| crystal | theory | remark | standard deviation over samples of the +1/-1 transition level, between each charge's most stable site [eV] |
|---|---|---|---|
| H_i in a-In-Ga-Sn-O (In:Ga:Sn = 4:1:1) | HSE06 hybrid DFT | a learned potential made the glass; not checked against measurements; the RPA puts such levels lower in energy; some of its traps are shallow in r2SCAN, and may ionise in a larger cell | 0.24 |